CsAuNH$_3$ (C2/c, monoclinic) | r2SCAN | number of 1s electrons per hydrogen atom in filled states: 0.5 | barycentre of the filled part of the H 1s band referenced to the valence band edge E$_v$: -8.77 eV